Relaxed structures from a DFT study of Ta(CH3)3Cl2 adsorbed on Si-terminated TaSi2(10-12) precovered with 17.7 Ta per nm²

They can include metastable forms and reference structures, such as a clean host or a free molecule. Learned potentials proposed many of the starting structures, and made any amorphous part.

A slab (C3Cl2H9Si60Ta55), relaxed in rev-vdW-DF2 with the first 45 atoms held:
129
Lattice="14.3049 0 0 -4.6427 10.6756 0 0 0 27.5" pbc="T T F"
Si 10.787 1.638 6
Si 6.519 2.264 6.038
Si -0.298 5.197 6
Si 9.74 5.822 6.038
Si 2.923 8.755 6
Si -1.344 9.381 6.038
Si 13.721 0.529 6.488
Si 2.636 4.087 6.488
Si 5.857 7.646 6.488
Ta 8.317 0.564 6.88
Si 4.068 1.101 6.86
Ta 11.538 4.123 6.88
Si 7.289 4.66 6.86
Ta 0.454 7.681 6.88
Si 10.509 8.218 6.86
Ta 0.257 3.004 7.31
Ta 3.478 6.563 7.31
Ta 6.698 10.121 7.31
Ta 1.67 0.107 7.74
Ta 4.891 3.665 7.74
Ta 8.112 7.224 7.74
Si 9.069 3.049 7.759
Si -2.015 6.607 7.759
Si 1.205 10.166 7.759
Si 12.182 1.921 8.132
Si 1.098 5.48 8.132
Si 4.319 9.038 8.132
Si 6.761 2.045 8.581
Si 2.493 2.671 8.62
Si 9.981 5.604 8.581
Si 5.714 6.229 8.62
Si -1.103 9.162 8.581
Si 8.935 9.788 8.62
Si 9.695 0.936 9.069
Si -1.389 4.494 9.069
Si 1.831 8.053 9.069
Si 0.042 1.508 9.442
Si 3.263 5.067 9.442
Si 6.483 8.625 9.442
Ta 4.291 0.971 9.461
Ta 7.512 4.53 9.461
Ta 10.733 8.088 9.461
Ta 10.536 3.411 9.891
Ta -0.548 6.97 9.891
Ta 2.672 10.528 9.891
Ta 11.947 0.49 10.324
Ta 0.859 4.055 10.332
Si 8.252 6.988 10.349
Ta 4.087 7.595 10.344
Si -2.827 10.558 10.341
Si 5.066 3.447 10.377
Si 8.149 2.334 10.739
Si 11.37 5.891 10.729
Si 0.289 9.454 10.735
Si 4.937 10.122 11.142
Si 2.735 2.443 11.19
Si 12.782 3.043 11.179
Si 5.951 5.978 11.208
Si 1.689 6.6 11.199
Si 9.178 9.559 11.183
Si 5.699 1.281 11.643
Si 8.894 4.843 11.681
Si -2.188 8.417 11.656
Ta 0.281 1.371 12.042
Si 10.319 1.914 12.015
Ta 3.494 4.92 12.043
Si -0.782 5.482 12.022
Si 2.438 8.998 12.016
Ta 6.734 8.488 12.056
Ta 3.299 0.226 12.422
Ta 9.742 7.338 12.437
Ta 6.541 3.769 12.557
Ta 8.006 0.745 12.762
Ta 11.182 4.386 12.819
Ta 0.092 7.959 12.824
Si 12.079 0.268 12.947
Si 1.001 3.79 12.973
Si 4.193 7.29 13.025
Si 3.737 2.741 13.498
Si 6.929 6.352 13.527
Si -4.227 9.888 13.514
Si -1.243 2.955 13.81
Si 1.898 6.453 13.865
Si 5.207 10.029 13.87
Ta 5.82 1.424 14.29
Ta -2.21 8.551 14.334
Ta 8.871 4.931 14.386
Si 8.095 2.57 14.473
Si 11.003 6.314 14.548
Ta 10.592 1.919 14.553
Ta -0.588 5.479 14.569
Ta 2.606 9.055 14.577
Si -0.13 9.982 14.556
Ta 4.96 4.895 14.742
Ta 1.869 1.123 14.807
Ta 8.449 8.101 14.876
Ta 13.337 0.828 15.102
Ta 2.272 4.253 15.129
Ta 5.506 7.897 15.151
Ta 11.602 4.172 15.898
Ta 0.415 7.813 15.865
Ta 8.537 0.484 16.008
Ta 0.126 3.068 16.123
Ta 3.969 2.152 16.196
Ta 3.239 6.747 16.187
Ta -3.975 9.453 16.25
Ta 6.643 10.077 16.272
Ta 6.514 3.098 16.4
Ta 6.996 6.015 16.456
Ta 9.132 3.374 16.743
Ta -2.051 6.971 16.707
Ta 1.195 10.509 16.702
Ta 9.665 6.255 16.802
Ta -1.411 9.866 16.855
Ta 4.743 8.665 17.89
H 7.847 9.647 18.027
H 2.469 6.154 18.063
Cl 3.079 10.547 18.404
C 3.116 7.003 18.458
C 6.806 9.821 18.453
Cl 6.415 6.683 18.702
H 11.405 0.209 18.764
H 2.376 7.631 18.977
H 3.735 6.496 19.214
H 6.822 9.211 19.36
C 4.662 8.8 20.169
H 3.644 8.603 20.543
H 4.921 9.826 20.485
H 5.34 8.115 20.701

A slab (C3Cl2H9Si60Ta55), relaxed in rev-vdW-DF2 with the first 45 atoms held:
129
Lattice="14.3049 0 0 -4.6427 10.6756 0 0 0 27.5" pbc="T T F"
Si 10.787 1.638 6
Si 6.519 2.264 6.038
Si -0.298 5.197 6
Si 9.74 5.822 6.038
Si 2.923 8.755 6
Si -1.344 9.381 6.038
Si 13.721 0.529 6.488
Si 2.636 4.087 6.488
Si 5.857 7.646 6.488
Ta 8.317 0.564 6.88
Si 4.068 1.101 6.86
Ta 11.538 4.123 6.88
Si 7.289 4.66 6.86
Ta 0.454 7.681 6.88
Si 10.509 8.218 6.86
Ta 0.257 3.004 7.31
Ta 3.478 6.563 7.31
Ta 6.698 10.121 7.31
Ta 1.67 0.107 7.74
Ta 4.891 3.665 7.74
Ta 8.112 7.224 7.74
Si 9.069 3.049 7.759
Si -2.015 6.607 7.759
Si 1.205 10.166 7.759
Si 12.182 1.921 8.132
Si 1.098 5.48 8.132
Si 4.319 9.038 8.132
Si 6.761 2.045 8.581
Si 2.493 2.671 8.62
Si 9.981 5.604 8.581
Si 5.714 6.229 8.62
Si -1.103 9.162 8.581
Si 8.935 9.788 8.62
Si 9.695 0.936 9.069
Si -1.389 4.494 9.069
Si 1.831 8.053 9.069
Si 0.042 1.508 9.442
Si 3.263 5.067 9.442
Si 6.483 8.625 9.442
Ta 4.291 0.971 9.461
Ta 7.512 4.53 9.461
Ta 10.733 8.088 9.461
Ta 10.536 3.411 9.891
Ta -0.548 6.97 9.891
Ta 2.672 10.528 9.891
Ta 11.953 0.487 10.349
Ta 4.079 7.61 10.27
Si 5.026 3.442 10.368
Ta 0.863 4.041 10.355
Si 8.273 7.002 10.367
Si -2.841 10.562 10.358
Si 8.165 2.327 10.709
Si 11.36 5.882 10.727
Si 0.278 9.441 10.691
Si 1.733 6.563 11.14
Si 2.745 2.462 11.242
Si 12.797 3 11.236
Si 5.956 5.984 11.158
Si 9.182 9.546 11.195
Si 4.924 10.18 11.17
Si 8.915 4.861 11.65
Si -2.148 8.389 11.602
Si 5.664 1.305 11.653
Si 2.405 9.086 11.946
Si 10.305 1.909 12.033
Si -0.802 5.519 12.038
Ta 6.689 8.448 12.035
Ta 0.329 1.371 12.177
Ta 3.527 4.929 12.174
Ta 3.328 0.181 12.426
Ta 6.58 3.753 12.405
Ta 9.762 7.323 12.504
Ta 7.944 0.828 12.798
Ta 11.184 4.412 12.848
Si 4.173 7.567 12.763
Ta 0.191 7.92 12.787
Si 12.01 0.148 13.025
Si 1.092 4.026 12.995
Si 6.701 6.207 13.509
Si -4.227 9.745 13.494
Si 3.261 2.7 13.777
Si 12.826 2.767 13.868
Si 5.113 9.98 13.85
Si 2.195 6.64 13.99
Ta -2.081 8.287 14.18
Ta 5.553 1.375 14.294
Ta 8.798 4.941 14.325
Ta 2.502 9.258 14.465
Ta 10.407 1.806 14.594
Si 7.702 2.712 14.583
Ta -0.729 5.323 14.567
Si -0.142 9.842 14.636
Si 10.92 6.262 14.717
Ta 7.988 8.204 14.746
Ta 5.216 4.278 14.81
Ta 2.083 0.466 14.906
Ta 5.169 7.72 15.047
Ta 13.3 0.591 15.16
Ta 0.69 2.843 15.216
Ta 2.553 4.742 15.534
Ta 0.391 7.591 15.728
Ta 11.461 4.037 15.908
Ta 8.262 0.592 15.956
Ta 10.296 8.826 15.999
Ta 6.985 5.801 16.24
Ta 6.395 9.921 16.157
Ta 3.769 2.104 16.337
Ta 8.935 3.379 16.735
Ta 2.934 7.566 16.738
Ta 6.308 2.506 16.851
Ta 9.532 6.127 16.881
Ta -1.942 6.59 16.91
Ta -1.526 9.414 16.909
Ta 1.157 10.294 16.915
H 2.45 4.539 17.547
C 2.498 5.674 17.887
Ta 0.813 7.55 18.431
H 2.624 10.198 18.433
H 3.71 8.841 18.451
H 1.602 5.558 18.578
H 3.366 5.613 18.574
C 2.606 9.045 18.556
Cl -1.121 6.006 19.114
Cl -0.321 9.681 19.152
H 2.403 8.941 19.637
C 1.459 7 20.535
H 2.559 6.976 20.625
H 1.077 6.025 20.871
H 1.085 7.759 21.244

A slab (C3Cl2H9Si60Ta55), relaxed in rev-vdW-DF2 with the first 45 atoms held:
129
Lattice="14.3049 0 0 -4.6427 10.6756 0 0 0 27.5" pbc="T T F"
Si 10.787 1.638 6
Si 6.519 2.264 6.038
Si -0.298 5.197 6
Si 9.74 5.822 6.038
Si 2.923 8.755 6
Si -1.344 9.381 6.038
Si 13.721 0.529 6.488
Si 2.636 4.087 6.488
Si 5.857 7.646 6.488
Ta 8.317 0.564 6.88
Si 4.068 1.101 6.86
Ta 11.538 4.123 6.88
Si 7.289 4.66 6.86
Ta 0.454 7.681 6.88
Si 10.509 8.218 6.86
Ta 0.257 3.004 7.31
Ta 3.478 6.563 7.31
Ta 6.698 10.121 7.31
Ta 1.67 0.107 7.74
Ta 4.891 3.665 7.74
Ta 8.112 7.224 7.74
Si 9.069 3.049 7.759
Si -2.015 6.607 7.759
Si 1.205 10.166 7.759
Si 12.182 1.921 8.132
Si 1.098 5.48 8.132
Si 4.319 9.038 8.132
Si 6.761 2.045 8.581
Si 2.493 2.671 8.62
Si 9.981 5.604 8.581
Si 5.714 6.229 8.62
Si -1.103 9.162 8.581
Si 8.935 9.788 8.62
Si 9.695 0.936 9.069
Si -1.389 4.494 9.069
Si 1.831 8.053 9.069
Si 0.042 1.508 9.442
Si 3.263 5.067 9.442
Si 6.483 8.625 9.442
Ta 4.291 0.971 9.461
Ta 7.512 4.53 9.461
Ta 10.733 8.088 9.461
Ta 10.536 3.411 9.891
Ta -0.548 6.97 9.891
Ta 2.672 10.528 9.891
Ta 0.862 4.052 10.334
Si 8.255 7.003 10.347
Ta 4.089 7.62 10.326
Ta 11.947 0.494 10.356
Si 5.032 3.442 10.36
Si -2.837 10.566 10.364
Si 8.156 2.32 10.726
Si 11.371 5.885 10.688
Si 0.303 9.448 10.691
Si 1.713 6.605 11.149
Si 2.738 2.443 11.207
Si 12.806 2.993 11.201
Si 5.951 5.988 11.169
Si 9.189 9.574 11.21
Si 4.916 10.159 11.197
Si 5.69 1.302 11.647
Si 8.902 4.84 11.624
Si -2.182 8.401 11.625
Si -0.823 5.518 12.016
Si 2.432 9.057 12.005
Si 10.288 1.938 12.067
Ta 3.495 4.925 12.086
Ta 6.719 8.474 12.062
Ta 0.33 1.378 12.185
Ta 3.369 0.188 12.411
Ta 6.552 3.771 12.423
Ta 9.779 7.314 12.421
Ta 7.953 0.846 12.848
Ta 11.176 4.399 12.772
Ta 0.093 7.955 12.767
Si 1.041 4.002 12.919
Si 4.18 7.404 12.95
Si 12.037 0.268 13.011
Si 6.896 6.227 13.458
Si 9.982 9.76 13.605
Si 3.385 2.722 13.653
Si 1.935 6.571 13.769
Si 12.777 2.848 13.862
Si 5.091 10.011 13.899
Ta 5.55 1.382 14.287
Ta 8.906 4.853 14.262
Ta -2.208 8.353 14.268
Ta -0.627 5.455 14.54
Ta 2.569 9.119 14.544
Si 10.983 6.195 14.627
Si -0.124 9.78 14.576
Ta 10.394 1.844 14.652
Si 7.665 2.729 14.659
Ta 5.13 4.481 14.805
Ta 8.456 7.893 14.837
Ta 2.135 0.508 14.854
Ta 5.584 7.784 15.023
Ta 0.636 2.789 15.12
Ta 13.264 0.73 15.218
Ta 2.355 4.644 15.235
Ta 0.5 7.635 15.898
Ta 11.556 4.062 16.019
Ta 3.372 6.865 16.038
Ta 8.275 0.587 16.084
Ta 6.442 10.024 16.146
Ta 7.122 5.686 16.22
Ta 3.757 2.216 16.274
Ta 10.293 9.171 16.368
Ta 1.094 10.515 16.703
Ta 8.955 3.431 16.845
Ta -1.964 6.838 16.759
Ta 6.265 2.632 16.894
Ta 9.645 6.25 16.864
Ta -1.457 9.551 16.921
H -1.249 4.259 17.49
Ta 11.12 1.735 17.748
Cl 8.693 10.665 17.674
C 12.618 3.385 18.097
Cl 4.894 10.327 18.119
H -0.76 2.813 18.284
H 8.764 3.7 18.884
C 9.51 2.838 19.001
H 12.308 3.852 19.047
H 8.95 2.071 19.556
H 10.239 3.294 19.687
C 11.673 1.111 19.871
H 11.787 0.016 19.953
H 12.635 1.553 20.186
H 10.922 1.398 20.623

A slab (C3Cl2H9Si60Ta55), relaxed in rev-vdW-DF2 with the first 45 atoms held:
129
Lattice="14.3049 0 0 -4.6427 10.6756 0 0 0 27.5" pbc="T T F"
Si 10.787 1.638 6
Si 6.519 2.264 6.038
Si -0.298 5.197 6
Si 9.74 5.822 6.038
Si 2.923 8.755 6
Si -1.344 9.381 6.038
Si 13.721 0.529 6.488
Si 2.636 4.087 6.488
Si 5.857 7.646 6.488
Ta 8.317 0.564 6.88
Si 4.068 1.101 6.86
Ta 11.538 4.123 6.88
Si 7.289 4.66 6.86
Ta 0.454 7.681 6.88
Si 10.509 8.218 6.86
Ta 0.257 3.004 7.31
Ta 3.478 6.563 7.31
Ta 6.698 10.121 7.31
Ta 1.67 0.107 7.74
Ta 4.891 3.665 7.74
Ta 8.112 7.224 7.74
Si 9.069 3.049 7.759
Si -2.015 6.607 7.759
Si 1.205 10.166 7.759
Si 12.182 1.921 8.132
Si 1.098 5.48 8.132
Si 4.319 9.038 8.132
Si 6.761 2.045 8.581
Si 2.493 2.671 8.62
Si 9.981 5.604 8.581
Si 5.714 6.229 8.62
Si -1.103 9.162 8.581
Si 8.935 9.788 8.62
Si 9.695 0.936 9.069
Si -1.389 4.494 9.069
Si 1.831 8.053 9.069
Si 0.042 1.508 9.442
Si 3.263 5.067 9.442
Si 6.483 8.625 9.442
Ta 4.291 0.971 9.461
Ta 7.512 4.53 9.461
Ta 10.733 8.088 9.461
Ta 10.536 3.411 9.891
Ta -0.548 6.97 9.891
Ta 2.672 10.528 9.891
Ta 11.953 0.489 10.347
Ta 0.864 4.042 10.348
Ta 4.085 7.618 10.297
Si 5.025 3.441 10.358
Si 8.271 7.002 10.366
Si -2.839 10.559 10.36
Si 8.156 2.33 10.716
Si 11.36 5.888 10.721
Si 0.301 9.446 10.686
Si 1.729 6.577 11.145
Si 2.74 2.438 11.215
Si 12.79 3.002 11.223
Si 5.954 5.994 11.168
Si 9.181 9.545 11.196
Si 4.922 10.173 11.173
Si 5.678 1.302 11.647
Si -2.164 8.39 11.608
Si 8.9 4.86 11.653
Si 10.296 1.917 12.025
Si -0.809 5.522 12.031
Ta 6.697 8.464 12.042
Si 2.438 9.065 11.98
Ta 3.504 4.913 12.123
Ta 0.321 1.367 12.174
Ta 3.349 0.174 12.417
Ta 6.555 3.769 12.412
Ta 9.757 7.322 12.497
Ta 7.95 0.824 12.811
Ta 11.171 4.428 12.835
Ta 0.166 7.94 12.759
Si 4.213 7.48 12.854
Si 12.021 0.18 13.009
Si 1.047 3.986 12.954
Si 6.717 6.24 13.531
Si -4.222 9.732 13.5
Si 3.365 2.66 13.678
Si 12.797 2.769 13.822
Si 2.083 6.599 13.835
Si 5.137 10.004 13.855
Ta -2.058 8.305 14.205
Ta 5.588 1.377 14.285
Ta 8.817 4.95 14.329
Ta 2.582 9.166 14.521
Ta 10.395 1.839 14.584
Si 7.695 2.741 14.582
Ta -0.706 5.342 14.555
Si -0.089 9.821 14.611
Si 10.937 6.282 14.725
Ta 5.182 4.345 14.826
Ta 8.045 8.195 14.802
Ta 2.098 0.479 14.881
Ta 5.295 7.826 15.143
Ta 13.309 0.592 15.157
Ta 0.608 2.781 15.186
Ta 2.429 4.619 15.229
Ta 0.485 7.597 15.786
Ta 8.252 0.608 15.945
Ta 11.495 4.046 15.902
Ta 10.363 8.85 16.045
Ta 6.467 10.095 16.16
Ta 3.788 2.158 16.285
Ta 7.023 5.78 16.26
Ta 3.015 7.019 16.505
Ta 8.974 3.369 16.725
Ta 6.323 2.602 16.845
Ta 9.585 6.131 16.895
Ta -1.865 6.63 16.899
Ta 1.149 10.393 16.865
Ta -1.443 9.476 16.982
H -1.198 5.099 18.176
Ta 0.379 7.898 18.566
C -0.854 5.961 18.85
Cl 2.737 6.777 18.894
H -2.188 9.987 18.894
Cl 1.835 9.939 19.137
H 0.124 5.553 19.173
C -1.398 9.285 19.315
H -1.52 5.927 19.727
H -2.005 8.592 19.913
H -0.826 9.93 20
C 0.451 7.573 20.823
H 0.95 6.628 21.09
H -0.565 7.539 21.245
H 0.995 8.388 21.324

A slab (C3Cl2H9Si60Ta55), relaxed in rev-vdW-DF2 with the first 45 atoms held:
129
Lattice="14.3049 0 0 -4.6427 10.6756 0 0 0 27.5" pbc="T T F"
Si 10.787 1.638 6
Si 6.519 2.264 6.038
Si -0.298 5.197 6
Si 9.74 5.822 6.038
Si 2.923 8.755 6
Si -1.344 9.381 6.038
Si 13.721 0.529 6.488
Si 2.636 4.087 6.488
Si 5.857 7.646 6.488
Ta 8.317 0.564 6.88
Si 4.068 1.101 6.86
Ta 11.538 4.123 6.88
Si 7.289 4.66 6.86
Ta 0.454 7.681 6.88
Si 10.509 8.218 6.86
Ta 0.257 3.004 7.31
Ta 3.478 6.563 7.31
Ta 6.698 10.121 7.31
Ta 1.67 0.107 7.74
Ta 4.891 3.665 7.74
Ta 8.112 7.224 7.74
Si 9.069 3.049 7.759
Si -2.015 6.607 7.759
Si 1.205 10.166 7.759
Si 12.182 1.921 8.132
Si 1.098 5.48 8.132
Si 4.319 9.038 8.132
Si 6.761 2.045 8.581
Si 2.493 2.671 8.62
Si 9.981 5.604 8.581
Si 5.714 6.229 8.62
Si -1.103 9.162 8.581
Si 8.935 9.788 8.62
Si 9.695 0.936 9.069
Si -1.389 4.494 9.069
Si 1.831 8.053 9.069
Si 0.042 1.508 9.442
Si 3.263 5.067 9.442
Si 6.483 8.625 9.442
Ta 4.291 0.971 9.461
Ta 7.512 4.53 9.461
Ta 10.733 8.088 9.461
Ta 10.536 3.411 9.891
Ta -0.548 6.97 9.891
Ta 2.672 10.528 9.891
Ta 0.858 4.048 10.328
Ta 4.096 7.612 10.347
Ta 11.951 0.484 10.351
Si 5.033 3.443 10.364
Si 8.257 7.006 10.354
Si -2.842 10.556 10.359
Si 8.14 2.324 10.71
Si 11.363 5.892 10.686
Si 0.297 9.453 10.69
Si 1.723 6.599 11.149
Si 2.729 2.439 11.208
Si 12.811 2.987 11.19
Si 5.953 5.996 11.202
Si 9.194 9.553 11.217
Si 4.921 10.141 11.198
Si 5.673 1.307 11.643
Si 8.909 4.846 11.617
Si -2.196 8.382 11.639
Si 10.273 1.938 12.012
Si -0.819 5.514 11.995
Si 2.437 9.035 11.99
Ta 3.489 4.902 12.095
Ta 6.724 8.474 12.097
Ta 0.314 1.353 12.177
Ta 3.345 0.188 12.415
Ta 6.578 3.777 12.419
Ta 9.749 7.301 12.469
Ta 0.093 7.946 12.743
Ta 7.941 0.855 12.822
Ta 11.187 4.412 12.761
Si 1.037 3.998 12.92
Si 12.023 0.316 12.988
Si 4.215 7.297 13.05
Si 6.956 6.277 13.528
Si 10.071 9.705 13.58
Si 3.285 2.69 13.677
Si 12.802 2.827 13.79
Si 1.912 6.565 13.763
Si 5.044 9.94 13.811
Ta 5.49 1.392 14.281
Ta 8.941 4.797 14.25
Ta -2.164 8.317 14.284
Ta 10.351 1.894 14.545
Ta -0.676 5.429 14.514
Ta 2.578 9.069 14.518
Si 7.578 2.769 14.637
Si -0.103 9.763 14.554
Ta 5.028 4.47 14.705
Si 10.937 6.2 14.684
Ta 2.154 0.512 14.904
Ta 8.55 7.839 15.023
Ta 13.438 0.714 15.09
Ta 0.597 2.838 15.167
Ta 5.595 7.809 15.162
Ta 2.326 4.666 15.252
Ta 6.711 10.103 15.829
Ta 8.228 0.584 15.859
Ta 11.61 4.011 15.935
Ta 0.501 7.599 15.891
Ta 3.291 6.924 16.097
Ta 7.139 5.452 16.229
Ta 3.742 2.243 16.291
Ta -3.981 9.213 16.492
Ta 9.036 3.229 16.7
Ta -1.972 6.803 16.726
Ta 1.121 10.502 16.686
Ta 6.305 2.6 16.882
Ta -1.375 9.574 16.916
Ta 9.634 6.002 17.019
H 10.767 0.37 17.561
Cl 5.443 6.811 17.698
Ta 7.696 8.061 17.849
C 6.393 10.052 18.076
H 5.415 9.693 18.437
Cl 9.501 9.673 18.726
H 6.962 10.43 18.938
H 10.326 6.245 18.99
C 9.251 6.609 19.152
H 8.731 5.782 19.659
H 9.423 7.404 19.884
C 6.961 7.96 19.99
H 5.952 8.386 20.102
H 6.905 6.91 20.326
H 7.626 8.49 20.691
